DFT results

Compound	Case	Functional	d(Ga–As) at the TS (bond formed) [Å]	d(C–Ga) at the TS (bond formed) [Å]	TS bond length of the Ga–C bond that is cleaved [Å]	Lower bound on the imaginary frequency of the transition state [cm⁻¹]
clean (110) surface of GaAs	reaction Ga(C2H5)3(g) → Ga(C2H5)2* + C2H5* (dissociative adsorption; Ga(C2H5)2 goes to the As atom and C2H5 to the Ga atom) at two top atoms that face each other across a trough (bare Ga and bare As), 1.35 nm² cell	r2SCAN+rVV10	2.58	2.32	2.13	155